compound; symmetry; method; bulk elastic modulus [GPa]
Cu3La; Pmma; r2SCAN+rVV10; 84
CuLi7Si4O12; P1; r²SCAN; 81
AlGa26NbTi8BaO5; I4mm; r²SCAN; 121
Nb5Hf2C5; P-1; r²SCAN; 221
Nb3NiF18; P-1; r2SCAN+rVV10; 23
ZnTa5; Cmmm; r²SCAN; 191
Rh2Ni3O6; C2/m; r2SCAN+U; 181
SrPt2O5; P42/mnm; r²SCAN; 150
pyrite-type rhodium ditelluride; -; r²SCAN; 103
Nb8Al7MgSr15KO48; R3m; r²SCAN; 176
Nb12Ta6LiC15S6; P31m; r²SCAN; 126
Nb3Bi2BaCsO12; R32; GGA-PBEsol; 38
AlBiBa2O6; Fm-3m; r2SCAN+rVV10; 151
W3TeO12; P1; r²SCAN; 64
ThP2; Pnma; r²SCAN; 103
In2HgSe2S2; F-43m; r2SCAN+rVV10; 68